Computed values

[HSE06 on r²SCAN geometries] amorphous In-Zn oxide (In:Zn = 1:1), O atom (bonded to 2 In and 2 Zn; 3.56 Å from the defect) (the lower in coupling of 2 such) at an O vacancy (charge +2; the missing O was bonded to 1 In and 2 Zn; nearest metals Zn at 2.0 Å, Zn at 2.1 Å, In at 2.2 Å, Zn at 3.4 Å and Zn at 3.6 Å) (remark: such values missed their lab check; a learned potential made the glass; the sign means little, as η is near 1): quadrupole coupling C_Q of ¹⁷O = -1.36 MHz